First-principles data

* P21/c Pd7Se2(001) on Fm-3m HgF2(100): r2SCAN+rVV10 with HSE06 band edges (remark: this method failed a lab check: a barrier's change between two metals on one substrate) barrier height Φ<sub>Bn</sub> 0.0269 eV, barrier height Φ<sub>Bp</sub> 2.46 eV
* cubic NiSi<sub>2</sub> (110)/hexagonal ZnO (11-20) stack, fit 3: r2SCAN+rVV10 with HSE06 band edges (remark: this method failed a lab check: a barrier's change between two metals on one substrate) barrier height Φ<sub>Bn</sub> -0.225 eV, barrier height Φ<sub>Bp</sub> 2.75 eV
* Y3MgOs2Ir2 (space group P4/mmm): r²SCAN cell volume per atom 19.0 Å^3/atom
* W (111)–monolayer WSi<sub>2</sub>N<sub>4</sub> interface: r2SCAN+rVV10 with HSE06 band edges (remark: this method failed a lab check: a barrier's change between two contacts, against spectra) barrier height Φ<sub>Bn</sub> 0.444 eV, barrier height Φ<sub>Bp</sub> 2.25 eV
* film of rhombohedral Sb (0001) on hexagonal LaGa<sub>2</sub> (0001): r2SCAN+rVV10 work of separation 1.86 J/m², shortest interatomic distance across the interface 3.32 Å, contact potential difference 0.712 eV
* film of cubic La (111) on orthorhombic Ag<sub>3</sub>AsS<sub>4</sub> (010): r2SCAN+rVV10 shortest interatomic distance across the interface 2.69 Å, interface dipole barrier -1.84 eV
* tetragonal YPd<sub>2</sub>O<sub>4</sub> (space group I4<sub>1</sub>/a, #88), partner: sapphire(0001): r²SCAN interfacial work of adhesion to the α-alumina (0001) surface, computed with r2SCAN 1.90 J/m², wetting ratio W<sub>a</sub>/W<sub>c</sub> on α-Al₂O₃(0001) from the r2SCAN meta-GGA 0.57
* epsilon-niobium nitride (space group P6<sub>3</sub>/mmc, #194): r²SCAN calculated bandgap energy 0.00 eV; vs experimental value: NbN (δ, cubic, Fm-3m): band gap 0 eV (a metal, no gap)